| Crystal | System | Method | Remark | Result |
|---|---|---|---|---|
| wurtzite AlN with Mg on 16.7% of the cation sites and Si on 16.7% of the cation sites | (0001) film at -3% biaxial strain, one quasi-random Al32Mg8Si8N48 cell, single domain | DFT-LDA | not checked against measurements | elastic stiffness coefficient c11 (Voigt notation) 418 GPa; elastic stiffness coefficient c12 (Voigt notation) 180 GPa; elastic stiffness coefficient c13 (Voigt notation) 116 GPa; elastic stiffness coefficient c33 (Voigt notation) 420 GPa; elastic stiffness coefficient c44 (Voigt notation) 93 GPa |
| ZrO$_2$:Sn (Pca2₁, Sn on 18.8% of cation sites) | stress-free, one quasi-random Zr26Sn6O64 cell, single domain, axis 1 the long one and 3 along the polarization as counted from fluorite | r²SCAN+rVV10 | not checked against measurements | elastic stiffness coefficient c11 (Voigt notation) 218 GPa; elastic stiffness coefficient c22 (Voigt notation) 358 GPa; elastic stiffness coefficient c33 (Voigt notation) 338 GPa; elastic stiffness coefficient c23 (Voigt notation) 102 GPa; elastic stiffness coefficient c13 (Voigt notation) 29 GPa; elastic stiffness coefficient c12 (Voigt notation) 81 GPa |
| Hf$_{0.5}$Zr$_{0.5}$O$_2$:Ti (Pca2₁, Ti on 9.38% of cation sites) | stress-free, one quasi-random Zr15Hf14Ti3O64 cell, single domain, axis 1 the long one and 3 along the polarization as counted from fluorite | r²SCAN | not checked against measurements | elastic stiffness coefficient c11 (Voigt notation) 272 GPa; elastic stiffness coefficient c22 (Voigt notation) 380 GPa; elastic stiffness coefficient c33 (Voigt notation) 376 GPa; elastic stiffness coefficient c23 (Voigt notation) 116 GPa; elastic stiffness coefficient c13 (Voigt notation) 65 GPa; elastic stiffness coefficient c12 (Voigt notation) 98 GPa |
| wurtzite GaN doped with 8.33% Y on the cation sites | (0001) film at -3% biaxial strain, one quasi-random Ga44Y4N48 cell, single domain | DFT-LDA | not checked against measurements | elastic stiffness coefficient c11 (Voigt notation) 359 GPa; elastic stiffness coefficient c12 (Voigt notation) 174 GPa; elastic stiffness coefficient c13 (Voigt notation) 130 GPa; elastic stiffness coefficient c33 (Voigt notation) 398 GPa; elastic stiffness coefficient c44 (Voigt notation) 74 GPa |
| wurtzite AlN with Mg on 25% of the cation sites and Hf on 25% of the cation sites, with the dopants confined to every second basal plane | stress-free, Al24Mg12Hf12N48 cell, single domain | r²SCAN+rVV10 | not checked against measurements | elastic stiffness coefficient c11 (Voigt notation) 276 GPa; elastic stiffness coefficient c12 (Voigt notation) 121 GPa; elastic stiffness coefficient c13 (Voigt notation) 120 GPa; elastic stiffness coefficient c33 (Voigt notation) 198 GPa; elastic stiffness coefficient c44 (Voigt notation) 79 GPa |
| vacancy-compensated La-doped Pca2₁ Hf$_{0.75}$Zr$_{0.25}$O$_2$, La on 6.25% of cation sites and vacancies on 1.56% of O sites | stress-free, one quasi-random Hf23Zr7La2O63 cell, single domain, axis 1 the long one and 3 along the polarization as counted from fluorite | r²SCAN+rVV10 | not checked against measurements | elastic stiffness coefficient c11 (Voigt notation) 365 GPa; elastic stiffness coefficient c22 (Voigt notation) 371 GPa; elastic stiffness coefficient c33 (Voigt notation) 371 GPa; elastic stiffness coefficient c23 (Voigt notation) 126 GPa; elastic stiffness coefficient c13 (Voigt notation) 113 GPa; elastic stiffness coefficient c12 (Voigt notation) 142 GPa |
| wurtzite GaN doped with 8.33% Lu on the cation sites | (0001) film at -2% biaxial strain, one quasi-random Ga44Lu4N48 cell, single domain | GGA-PBEsol | not checked against measurements | elastic stiffness coefficient c11 (Voigt notation) 338 GPa; elastic stiffness coefficient c12 (Voigt notation) 153 GPa; elastic stiffness coefficient c13 (Voigt notation) 113 GPa; elastic stiffness coefficient c33 (Voigt notation) 365 GPa; elastic stiffness coefficient c44 (Voigt notation) 77 GPa |
| Hf$_{0.5}$Zr$_{0.5}$O$_2$ in space group Pca2₁ (No. 29) | (011) film at 0% biaxial strain, one quasi-random Hf16Zr16O64 cell, single domain, axis 1 the long one and 3 along the polarization as counted from fluorite | r²SCAN+rVV10 | not checked against measurements | elastic stiffness coefficient c11 (Voigt notation) 396 GPa; elastic stiffness coefficient c22 (Voigt notation) 404 GPa; elastic stiffness coefficient c33 (Voigt notation) 391 GPa; elastic stiffness coefficient c23 (Voigt notation) 131 GPa; elastic stiffness coefficient c13 (Voigt notation) 116 GPa; elastic stiffness coefficient c12 (Voigt notation) 154 GPa |
| vacancy-compensated Y-doped Pca2₁ Hf$_{0.5}$Zr$_{0.5}$O$_2$, Y on 6.25% of cation sites and vacancies on 1.56% of O sites | (111) film at +2% biaxial strain, one quasi-random Hf15Zr15Y2O63 cell, single domain, axis 1 the long one and 3 along the polarization as counted from fluorite | r²SCAN+rVV10 | not checked against measurements | elastic stiffness coefficient c11 (Voigt notation) 305 GPa; elastic stiffness coefficient c22 (Voigt notation) 368 GPa; elastic stiffness coefficient c33 (Voigt notation) 368 GPa; elastic stiffness coefficient c23 (Voigt notation) 113 GPa; elastic stiffness coefficient c13 (Voigt notation) 84 GPa; elastic stiffness coefficient c12 (Voigt notation) 110 GPa |
| polar orthorhombic (Pca21) ZrO2 with Ba on 6.25% of the cation sites and compensating vacancies on 3.12% of the O sites | (001) film at 0% biaxial strain, one quasi-random Zr30Ba2O62 cell, single domain, axis 1 the long one and 3 along the polarization as counted from fluorite | r²SCAN | not checked against measurements | elastic stiffness coefficient c11 (Voigt notation) 313 GPa; elastic stiffness coefficient c22 (Voigt notation) 309 GPa; elastic stiffness coefficient c33 (Voigt notation) 326 GPa; elastic stiffness coefficient c23 (Voigt notation) 101 GPa; elastic stiffness coefficient c13 (Voigt notation) 91 GPa; elastic stiffness coefficient c12 (Voigt notation) 111 GPa |
| Pca21-phase Hf$_{0.5}$Zr$_{0.5}$O$_2$ doped with 12.5% Gd and 6.25% Ti (cation-site basis) and containing 3.12% compensating O vacancies (O-site basis) | stress-free, one quasi-random Hf13Zr13Gd4Ti2O62 cell, single domain, axis 1 the long one and 3 along the polarization as counted from fluorite | HSE | not checked against measurements; the polar phase is strongly distorted | elastic stiffness coefficient c11 (Voigt notation) 341 GPa; elastic stiffness coefficient c22 (Voigt notation) 387 GPa; elastic stiffness coefficient c33 (Voigt notation) 389 GPa; elastic stiffness coefficient c23 (Voigt notation) 126 GPa; elastic stiffness coefficient c13 (Voigt notation) 104 GPa; elastic stiffness coefficient c12 (Voigt notation) 133 GPa |
| HfO$_2$:(Lu,Ta) in the polar Pca2₁ phase, on 6.25% and 6.25% of cation sites respectively | stress-free, one quasi-random Hf28Lu2Ta2O64 cell, single domain, axis 1 the long one and 3 along the polarization as counted from fluorite | GGA-PBEsol | not checked against measurements | elastic stiffness coefficient c11 (Voigt notation) 383 GPa; elastic stiffness coefficient c22 (Voigt notation) 393 GPa; elastic stiffness coefficient c33 (Voigt notation) 382 GPa; elastic stiffness coefficient c23 (Voigt notation) 130 GPa; elastic stiffness coefficient c13 (Voigt notation) 117 GPa; elastic stiffness coefficient c12 (Voigt notation) 150 GPa |
| wurtzite-structure AlN containing 16.7 at.% zinc and 16.7 at.% zirconium relative to total cations | (0001) film at -2% biaxial strain, one quasi-random Al32Zn8Zr8N48 cell, single domain | DFT-LDA | not checked against measurements | elastic stiffness coefficient c11 (Voigt notation) 325 GPa; elastic stiffness coefficient c12 (Voigt notation) 162 GPa; elastic stiffness coefficient c13 (Voigt notation) 135 GPa; elastic stiffness coefficient c33 (Voigt notation) 307 GPa; elastic stiffness coefficient c44 (Voigt notation) 77 GPa |
| wurtzite-structure GaN containing 12.5 at.% magnesium and 12.5 at.% titanium relative to total cations | stress-free, one quasi-random Ga36Mg6Ti6N48 cell, single domain | DFT-LDA | not checked against measurements | elastic stiffness coefficient c11 (Voigt notation) 316 GPa; elastic stiffness coefficient c12 (Voigt notation) 139 GPa; elastic stiffness coefficient c13 (Voigt notation) 112 GPa; elastic stiffness coefficient c33 (Voigt notation) 311 GPa; elastic stiffness coefficient c44 (Voigt notation) 82 GPa |
| polar orthorhombic (Pca21) HfO2 with Y on 18.8% of the cation sites and compensating vacancies on 4.69% of the O sites | stress-free, one quasi-random Hf26Y6O61 cell, single domain, axis 1 the long one and 3 along the polarization as counted from fluorite | r²SCAN+rVV10 | not checked against measurements; the polar phase is strongly distorted | elastic stiffness coefficient c11 (Voigt notation) 354 GPa; elastic stiffness coefficient c22 (Voigt notation) 408 GPa; elastic stiffness coefficient c33 (Voigt notation) 406 GPa; elastic stiffness coefficient c23 (Voigt notation) 137 GPa; elastic stiffness coefficient c13 (Voigt notation) 118 GPa; elastic stiffness coefficient c12 (Voigt notation) 129 GPa |
| vacancy-compensated Ba-doped Pca2₁ Hf$_{0.5}$Zr$_{0.5}$O$_2$, Ba on 3.12% of cation sites and vacancies on 1.56% of O sites | (001) film at -3% biaxial strain, one quasi-random Zr16Hf15BaO63 cell, single domain, axis 1 the long one and 3 along the polarization as counted from fluorite | r²SCAN+rVV10 | not checked against measurements | elastic stiffness coefficient c11 (Voigt notation) 458 GPa; elastic stiffness coefficient c22 (Voigt notation) 364 GPa; elastic stiffness coefficient c33 (Voigt notation) 401 GPa; elastic stiffness coefficient c23 (Voigt notation) 148 GPa; elastic stiffness coefficient c13 (Voigt notation) 143 GPa; elastic stiffness coefficient c12 (Voigt notation) 206 GPa |